First-principles data

Crystal, Case, Method, Remark, Layer-averaged bond length for cation layer 1 (layer 1 at the positive polar face) [Å], Layer-averaged bond length for cation layer 2 (layer 1 at the positive polar face) [Å], Layer-averaged bond length for cation layer 3 (layer 1 at the positive polar face) [Å], Layer-averaged bond length for cation layer 4 (layer 1 at the positive polar face) [Å], Layer-averaged bond length for cation layer 5 (layer 1 at the positive polar face) [Å]
"unsupported c-HfO₂(111) film (P4̄3m, 5 cation layers)", "at -3% biaxial strain, bare, held to its symmetry", r2SCAN+rVV10, not checked against measurements; keeps its phase only while its symmetry is held, 2.161, 2.145, 2.148, 2.146, 2.153